| crystal | symmetry | system | method | remark | result |
|---|---|---|---|---|---|
| Sc2Ru6B | Fm-3m | - | DFT-r2SCAN | - | density of states within about 0.2 eV of the Fermi level 1.219 states/eV per atom |
| VCu5 | Cmmm | on the lattice of VIr5 | OFR2 | - | density of states within about 0.2 eV of the Fermi level 0.668 states/eV per atom; spin polarisation near the Fermi level 26.29 %; largest spin moment on one atom 2.091 μB |
| Hf5Pd3 | P4/mmm | - | DFT-PBEsol | - | density of states within about 0.2 eV of the Fermi level 0.808 states/eV per atom |
| V2MoS4Se2 | P3m1, #156 | - | r2SCAN+rVV10 | - | density of states within about 0.2 eV of the Fermi level 0.203 states/eV per atom; spin polarisation near the Fermi level -43.20 %; largest spin moment on one atom 1.041 μB |
| Sn3S4Te2 | P3m1, #156 | - | DFT (LDA) | - | density of states within about 0.2 eV of the Fermi level 0.263 states/eV per atom |
| Ru2Te3 | R-3, #148 | - | AM05 | - | density of states within about 0.2 eV of the Fermi level 0.788 states/eV per atom |
| Pd7PbAs2 | I4/mmm, #139 | - | AM05 | doubtful | density of states within about 0.2 eV of the Fermi level 0.458 states/eV per atom |
| HfNb2Si2C5 | P3m1, #156 | - | DFT-r2SCAN | - | density of states within about 0.2 eV of the Fermi level 0.332 states/eV per atom |
| VMo5Ge2 | P-4m2, #115 | - | DFT-r2SCAN | - | density of states within about 0.2 eV of the Fermi level 0.482 states/eV per atom |
| TaSiGe | P3112 | -0.8% uniaxial strain along [0001] | DFT-r2SCAN | - | density of states within about 0.2 eV of the Fermi level 0.319 states/eV per atom; energy relative to the unstrained cell 1.316 meV/atom; uniaxial stress, positive in tension -3.589 GPa |
| Mg5Zn | Amm2 | - | DFT-PBEsol | - | density of states within about 0.2 eV of the Fermi level 0.353 states/eV per atom |
| LaLi5 | F-43m, #216 | - | AM05 | doubtful: the average over energy may be far from the value at the Fermi level itself, and can even change the other way | density of states within about 0.2 eV of the Fermi level 0.630 states/eV per atom |
| MnRh5Cu2 | I4/mmm, #139 | (100) plane strained biaxially by +1.6%, remaining dimensions unchanged | HSEsol | - | density of states within about 0.2 eV of the Fermi level 0.671 states/eV per atom; spin polarisation near the Fermi level 28.41 %; largest spin moment on one atom 4.236 μB |
| ScCo5 | P6/mmm, #191 | - | DFT-r2SCAN | - | density of states within about 0.2 eV of the Fermi level 1.109 states/eV per atom; spin polarisation near the Fermi level -70.53 %; largest spin moment on one atom 1.807 μB |
| CeCoNiSb2 | P4/nmm | - | DFT-r2SCAN | - | density of states within about 0.2 eV of the Fermi level 1.066 states/eV per atom |
| AuPbBi | P3m1, #156 | +2% equibiaxial strain in (0001) | DFT-r2SCAN | - | density of states within about 0.2 eV of the Fermi level 0.374 states/eV per atom; mean Fermi velocity 7.966 10⁵ m/s; mean in-plane stress, positive in tension 0.561 GPa |
| MnAs2O6 | P-31m, #162 | constrained to the MnSb2O6 lattice | DFT (LDA) | - | density of states within about 0.2 eV of the Fermi level 0.100 states/eV per atom; spin polarisation near the Fermi level 97.33 %; largest spin moment on one atom 4.625 μB |
| Y2CoNi4Si3 | P-4m2, #115 | at 4 gigapascals | DFT-r2SCAN | - | density of states within about 0.2 eV of the Fermi level 0.618 states/eV per atom; spin polarisation near the Fermi level -11.63 %; largest spin moment on one atom 1.911 μB |
| Hf3Ni4Zn2 | C2/m | - | r2SCAN+rVV10 | - | density of states within about 0.2 eV of the Fermi level 0.638 states/eV per atom |
| Ga3AlBSb5 | R3m, #160 | +3% equibiaxial strain in (0001) | DFT-HSE06 | - | density of states within about 0.2 eV of the Fermi level 0.039 states/eV per atom; energy relative to the unstrained cell 18.38 meV/atom; mean in-plane stress, positive in tension 3.483 GPa |
| Li4Ag | I4/m, #87 | constrained to the Au4Ag lattice | DFT-r2SCAN | - | density of states within about 0.2 eV of the Fermi level 0.374 states/eV per atom |
| LiMgPdPb | F-43m, #216 | - | DFT-r2SCAN | - | density of states within about 0.2 eV of the Fermi level 0.266 states/eV per atom; mean Fermi velocity 9.915 10⁵ m/s; shear modulus (Hill average) 28.85 GPa; Young's modulus (Hill average) 75.98 GPa; elastic constant C11 85.04 GPa; elastic constant C12 61.06 GPa |
| Co3Ni2 | P4/mmm, #123 | - | DFT-HSE06 | - | density of states within about 0.2 eV of the Fermi level 0.405 states/eV per atom; spin polarisation near the Fermi level -49.95 %; largest spin moment on one atom 2.119 μB |
| Au4AgGa | Cmmm, #65 | - | GAM | - | density of states within about 0.2 eV of the Fermi level 0.286 states/eV per atom |